Task: estimate the r2SCAN result for a Ta atom occupying a Ga lattice site in cubic GaAs (lowest-energy structure taken separately for each charge).
Answer: trap level E_t − E_v (+1/0) 0.37 eV, rate of change with pressure of E_T − E_V for the (+1/0) level -9 meV/GPa and pressure coefficient of the energy separation from the (+1/0) level up to the CBM 119 meV/GPa

Q: What does DD-RSH-CAM give for Cr at an interstitial site in ZrHfO4 (P2_1, no. 4) (ordered alloy) (remark: a lower state may be missing; less sure for a partly filled d or f shell; this method missed its lab check)?
A: The trap level E_t − E_v (+4/+3) is 0.83 eV, the trap depth E_c − E_t (+4/+3) is 5.89 eV, the trap level E_t − E_v (+3/+2) is 4.51 eV, the trap depth E_c − E_t (+3/+2) is 2.21 eV, the trap level E_t − E_v (+2/+1) is 5.03 eV and the trap depth E_c − E_t (+2/+1) is 1.69 eV.

Task: estimate the r2SCAN with HSE06 band edges result for a W atom occupying a Mg lattice site in Al2MgO4 spinel (remark: spin-orbit coupling matters here, and is left out; less sure for a partly filled d or f shell; a charge may not be stable; the host's gap may be too narrow).
Answer: trap level E_t − E_v (0/-1) 6.46 eV, trap depth E_c − E_t (0/-1) 0.72 eV, trap level E_t − E_v (-1/-2) 6.55 eV and trap depth E_c − E_t (-1/-2) 0.64 eV

Task: estimate the PBEsol on r2SCAN geometries result for an interstitial Sb in phosphosilicate glass, one P to every eight Si (lowest-energy site per supercell, averaged over supercells) (remark: not checked against measurements; the glass is a bond-switching model).
Answer: trap level E_t − E_v (+3/+2) 0.70 eV and trap level E_t − E_v (+2/+1) 1.51 eV

Task: estimate the HSE06 result for Hf_Mo–H_ad defect pair in a free-standing trigonal-prismatic (2H) MoSe2 monolayer (remark: the same atoms are lower as another defect; such values missed their lab check).
Answer: trap level E_t − E_v (0/-1) 0.73 eV, trap depth E_c − E_t (0/-1) 1.25 eV and charge-state transition energy E(0/-1) on the absolute vacuum scale -5.00 eV

Task: estimate the G0W0 from r2SCAN + r2SCAN relaxation energies result for an Y atom occupying a Zn lattice site in cubic Zn4SeS3 (P-43m, no. 215) (ordered alloy) (remark: a charge may not be stable; less sure for a partly filled d or f shell; the host's gap may be too narrow; the carriers may be the host's own; not converged with the cell's size; not checked against measurements).
Answer: trap level E_t − E_v (+1/-1) 3.34 eV

Q: What does DD-RSH-CAM give for K at an interstitial site in zeta-Nb2O5 (remark: a lower state may be missing; not converged with the cell's size; this method missed its lab check)?
A: The trap level E_t − E_v (+1/0) is 4.44 eV and the trap depth E_c − E_t (+1/0) is 0.38 eV.

Q: What does r2SCAN give for a vacancy–B defect pair (V_{Si}–B_{C}) in 4H-SiC (Si on h and C on k, m = 1 μB at charge 0, m = 2 μB at charge -1, q = 0 in a metastable configuration) (remark: the same atoms are lower as another defect; may be a broken-symmetry spin state; this method missed its lab check)?
A: The trap level E_t − E_v (0/-1) is 0.70 eV and the trap depth E_c − E_t (0/-1) is 1.90 eV.

Q: What does HSE06 give for a Ti–Ba defect pair (Ti_{Hf}–Ba_{Hf}) in monoclinic HfO2 (P2_1/c, no. 14) (lowest-energy structure taken separately for each charge) (remark: not checked against measurements)?
A: The trap level E_t − E_v (-2/-3) is 4.49 eV, the rate of change with pressure of E_T − E_V for the (-2/-3) level is 23 meV/GPa and the pressure coefficient of the energy separation from the (-2/-3) level up to the CBM is -22 meV/GPa.

Q: What does HSE06 on r2SCAN geometries give for an Ta-atom interstitial in amorphous SiCN:H film material with hydrogen concentration of 39 at.% (lowest-energy site per supercell, averaged over supercells) (remark: not checked against measurements; the glass is a bond-switching model)?
A: The trap level E_t − E_v (+2/+1) is 0.77 eV and the trap level E_t − E_v (+1/0) is 2.49 eV.

Q: What does DD-r2SCAN give for a B atom occupying a Ge lattice site in quartz-type GeO2 (spin magnetic moments of 2 and 1 μB in charge states +1 and 0, respectively, metastable in charge state +1) (remark: the same atoms are lower as another defect)?
A: The trap level E_t − E_v (+1/0) is 1.51 eV and the trap depth E_c − E_t (+1/0) is 6.32 eV.

Task: estimate the HSE06 result for a Ge–Be defect pair (Ge_{Al}–Be_{Al}) in w-AlN (lowest-energy structure taken separately for each charge) (remark: the pair may not be bound; its two charges lie on unlike sites or axes; not checked against measurements).
Answer: trap level E_t − E_v (0/-2) 5.24 eV, rate of change with pressure of E_T − E_V for the (0/-2) level 30 meV/GPa and pressure coefficient of the energy separation from the (0/-2) level up to the CBM 14 meV/GPa